Calculated properties

Crystal	System	Method	Remark	Result
amorphous-phase InGaZnO4	O atom (bonded to 3 In; to 3 In and 1 Ga without the defect; 2.53 Å from the defect) at an O vacancy (charge +2; the missing O was bonded to 2 In and 2 Zn; nearest metals Zn at 2.1 Å, In at 2.3 Å, In at 2.4 Å, Zn at 2.6 Å and Ga at 3.2 Å)	HSE06 on r²SCAN geometries	such values missed their lab check; a learned potential made the glass	NQCC C_Q for ¹⁷O 4.39 MHz
amorphous multicomponent oxide with In, Ga and Zn cations in a mole ratio of 4:2:3	O atom (bonded to 3 In at 2.08 to 2.10 Å), defect-free quenched configuration #2	LAK on r²SCAN geometries	such values missed their lab check; a learned potential made the glass	NQCC C_Q for ¹⁷O 5.18 MHz
amorphous In-Ga oxide (In:Ga = 2:1)	O atom (bonded to 3 In and 1 Ga; 2.59 Å from the defect) at interstitial H (charge -1; as a hydroxyl; nearest metals Ga at 2.4 Å, In at 2.6 Å, In at 2.6 Å, Ga at 2.8 Å and In at 2.9 Å)	LAK on r²SCAN geometries	such values missed their lab check; a learned potential made the glass; metals trap two of the electrons, and in HSE06 such forms are almost never as stable as charge +1	NQCC C_Q for ¹⁷O 3.48 MHz
amorphous multicomponent oxide with In, Ga and Zn cations in a mole ratio of 5:1:3	O atom (bonded to 2 In and 1 Ga; 2.68 Å from the defect) at an O vacancy holding one H (charge +1; as H on metal; the missing O was bonded to 3 In and 1 Ga; nearest metals Ga at 1.8 Å, In at 2.2 Å, In at 2.3 Å, In at 2.3 Å and In at 3.4 Å)	r2SCAN meta-GGA	such values missed their lab check; a learned potential made the glass	NQCC C_Q for ¹⁷O -3.95 MHz; quadrupolar asymmetry parameter ηQ 0.88
indium zinc oxide (amorphous, 1 In per 1 Zn)	O atom (bonded to 2 In and 2 Zn; 2.87 Å from the defect) at interstitial H (charge +1; as a hydroxyl; nearest metals Zn at 2.2 Å, Zn at 2.4 Å, Zn at 2.5 Å, In at 2.6 Å and In at 2.7 Å)	LAK on r²SCAN geometries	such values missed their lab check; a learned potential made the glass; includes a lasting rearrangement of the glass	NQCC C_Q for ¹⁷O 1.50 MHz
amorphous In-Ga-Zn oxide (In:Ga:Zn = 3:1:1)	O atom (bonded to 2 In and 1 Ga; 2.81 Å from the defect) at an O vacancy (charge +2; the missing O was bonded to 3 In; nearest metals In at 2.6 Å, In at 2.6 Å, In at 2.7 Å, In at 3.1 Å and In at 3.5 Å)	r2SCAN meta-GGA	such values missed their lab check; a learned potential made the glass	NQCC C_Q for ¹⁷O -5.45 MHz; quadrupolar asymmetry parameter ηQ 0.84
amorphous In-Ga-Zn oxide (In:Ga:Zn = 5:1:6)	O atom (bonded to 3 In; 2.50 Å from the defect) at an O vacancy (charge 0; the missing O was bonded to 2 In, 1 Ga and 1 Zn; nearest metals Ga at 1.6 Å, In at 1.8 Å, Zn at 2.3 Å, In at 2.7 Å and In at 3.5 Å)	LAK on r²SCAN geometries	such values missed their lab check; a learned potential made the glass	NQCC C_Q for ¹⁷O 4.01 MHz
amorphous In-Zn oxide (In:Zn = 1:3)	O atom (bonded to 4 Zn; 4.00 Å from the defect) at interstitial H (charge +1; as a hydroxyl; nearest metals Zn at 2.4 Å, Zn at 2.5 Å, Zn at 2.6 Å, In at 2.7 Å and Zn at 2.8 Å)	HSE06 on r²SCAN geometries	such values missed their lab check; a learned potential made the glass; includes a lasting rearrangement of the glass	NQCC C_Q for ¹⁷O 3.15 MHz